formula	functional	remark	result
InGaP<sub>2</sub>(110)–TiGe<sub>2</sub> interface	r²SCAN with HSE06 band edges	this method failed a lab check: a barrier's change between two contacts on one III–V crystal; this method failed a lab check: a barrier's change between two nitrides or other such compounds on Si or Ge	electron barrier height 0.698 eV; hole barrier height 1.04 eV
bilayer PbAs2Te4	r²SCAN+rVV10	-	layer-breathing force constant per unit area (K<sub>z</sub>) 28.6 GPa/nm; k<sub>s</sub> 15.5 GPa/nm; interlayer gap between outermost atomic planes 2.99 Å